First-principles data

(110) surface of molybdenum with a 2×1 superstructure of oxygen in threefold hollows at half-monolayer coverage, In atom (bonded to 3 C, and to O of the surface) of intact adsorbed InMe3, adsorbed at a surface density of 0.89 × 10¹⁴ per cm²
functional: PBEsol ΔSCF on r2SCAN+rVV10 geometries
remark: not checked against measurements; at best metastable, as a reacted form is lower
core-level In 3d5/2 binding-energy shift (relative to In bonded to 3 C in gaseous InMe3, after adding the adsorbate-free surface's work function): -1.82 eV